First-principles data

adsorbed CH2CCHNCH2 on θ-CuAl2(101) with mixed Al/Cu termination by detailed balance with unit sticking on rev-vdW-DF2 (remark: this method missed its lab check on binding energies) -> log10 of the desorption rate constant in s⁻¹ at 200 °C -8.6, log10 of the desorption rate constant in s⁻¹ at 300 °C -3.7, log10 of the desorption rate constant in s⁻¹ at 400 °C -0.3